Crystal & Space group & Theory & Result \\
\hline
monoclinic SnCu$_{3}$Se$_{2}$S$_{2}$ & C2 & r²SCAN & average partial charge on copper by Bader partitioning 0.52 e; average partial charge on tin by Bader partitioning 1.35 e; average partial charge on selenium by Bader partitioning -0.64 e; average partial charge on sulfur by Bader partitioning -0.82 e \\
tetragonal Cr$_{2}$GdSi$_{2}$ & I4/mmm & r²SCAN & average partial charge on gadolinium by Bader partitioning 1.53 e; average partial charge on chromium by Bader partitioning 0.45 e; average partial charge on silicon by Bader partitioning -1.21 e \\
La4IrTe2Se & P2/m & r²SCAN+rVV10 & average partial charge on lanthanum by Bader partitioning 1.54 e; average partial charge on iridium by Bader partitioning -2.11 e; average partial charge on tellurium by Bader partitioning -1.31 e; average partial charge on selenium by Bader partitioning -1.43 e \\
tetragonal InPd$_{2}$O$_{4}$ & I4$_{1}$/a & r²SCAN & average partial charge on palladium by Bader partitioning 1.03 e; average partial charge on indium by Bader partitioning 1.99 e; average partial charge on oxygen by Bader partitioning -1.01 e \\
triclinic C$_{11}$H$_{12}$CoN$_{2}$O$_{4}$ & P-1 & r²SCAN+rVV10 & average partial charge on nitrogen by Bader partitioning -1.34 e; average partial charge on hydrogen by Bader partitioning 0.09 e; average partial charge on cobalt by Bader partitioning 1.40 e; average partial charge on carbon by Bader partitioning 0.48 e; average partial charge on oxygen by Bader partitioning -1.26 e \\
Ba2CuGa5 & Cmcm & r²SCAN & average partial charge on barium by Bader partitioning 1.24 e; average partial charge on copper by Bader partitioning -0.47 e; average partial charge on gallium by Bader partitioning -0.40 e \\
Hf6RuSn2 & P-62m & r²SCAN & average partial charge on hafnium by Bader partitioning 0.98 e; average partial charge on ruthenium by Bader partitioning -2.53 e; average partial charge on tin by Bader partitioning -1.66 e \\
La10In3Te3 & P-62m & r²SCAN & average partial charge on lanthanum by Bader partitioning 1.00 e; average partial charge on indium by Bader partitioning -1.82 e; average partial charge on tellurium by Bader partitioning -1.53 e \\
Ce3Sb2N2 & C2/m & r²SCAN & average partial charge on cerium by Bader partitioning 1.78 e; average partial charge on antimony by Bader partitioning -1.16 e; average partial charge on nitrogen by Bader partitioning -1.51 e \\
tetragonal Au$_{2}$CuLi & P4/mmm & r²SCAN & average partial charge on lithium by Bader partitioning 0.87 e; average partial charge on copper by Bader partitioning 0.28 e; average partial charge on gold by Bader partitioning -0.57 e \\
tetragonal BiNi$_{2}$S & I-42d & r²SCAN & average partial charge on nickel by Bader partitioning 0.12 e; average partial charge on bismuth by Bader partitioning 0.47 e; average partial charge on sulfur by Bader partitioning -0.71 e \\
tetragonal Ag$_{3}$K$_{4}$F$_{10}$ & I4/mmm & r²SCAN & average partial charge on potassium by Bader partitioning 0.91 e; average partial charge on silver by Bader partitioning 1.21 e; average partial charge on fluorine by Bader partitioning -0.73 e \\